Simulation summary

1. C49-titanium disilicide (001) surface, film thickness 3.6 Å: DFT (LDA) surface energy 2.07 J/m²